First-principles data

- zinc-blende BP, In incorporated on the B sublattice, neutral charge state: r2SCAN displacement of In from the lattice site 0.00 Å
- wurtzite AlN (space group P63mc), In on Al's site, neutral: r2SCAN displacement of In from the lattice site 0.00 Å
- alpha-Al2O3, In incorporated on the Al sublattice, relaxed off-site In configuration, -2 charge state: r2SCAN displacement of In from the lattice site 0.55 Å